Compound & Symmetry & Functional & Result \\
\hline
Tl3Eu & Pm-3m & r²SCAN & plasma frequency 6.15 eV; rms Fermi velocity 7.87 ×10⁵ m/s; resistivity times mean free path 10.9 ×10⁻¹⁶ Ω m² \\
Sr2Pt3Zn5 & Ibam & r²SCAN & resistivity times mean free path along worst axis 23.7 ×10⁻¹⁶ Ω m² \\
Sc4Zr3TaN8 & R-3m & r²SCAN & states at the Fermi level per eV per atom of its element (Sc 3d) 0.27; states at the Fermi level per eV per atom of its element (Zr 4d) 0.46; states at the Fermi level per eV per atom of its element (Ta 5d) 0.82; states at the Fermi level per eV per atom of its element (N 2p) 0.098 \\
LaTa7O19 & P-6c2 & r²SCAN & shear modulus 36.2 GPa; Young's modulus 102 GPa; Poisson ratio 0.42; density 8.40 g/cm³; hydrostatic bulk modulus 201 GPa; universal anisotropy index 36 \\
MgMn2P2O8F2 & P1 & r2SCAN+U & energy above hull 74 meV/atom; density 3.40 g/cm³ \\
CuLuCsTe3 & P21/m & r2SCAN+rVV10 & nearest neighbours (Cu–Te) 2.60 Å; nearest neighbours (Lu–Te) 2.98 Å; nearest neighbours (Cs–Te) 3.78 Å \\
ZnSmPO & R-3m & r²SCAN & mean electron mass 0.84 electron masses \\
Mn2NiI6 & C2/m & r2SCAN+U+rVV10 & energy above hull 10 meV/atom; density 5.25 g/cm³; formation energy with spin-orbit coupling -0.633 eV/atom \\
C15b Laves phase SnCu4Mg & - & r²SCAN & mean Bader basin volume (Mg) 5.8 Å³; mean Bader basin volume (Cu) 14.3 Å³; mean Bader basin volume (Sn) 22.5 Å³ \\
FeMn4Nb & F-43m & r²SCAN & bulk modulus 131 GPa \\
LiKSe & P4/nmm & r2SCAN shifted to the HSE06 gap & refractive index at 589 nm (across c) 2.04; refractive index at 589 nm (along c) 2.06 \\
CuCaTlCl4 & P21/m & r2SCAN+rVV10 & energy of formation -1.71 eV per atom \\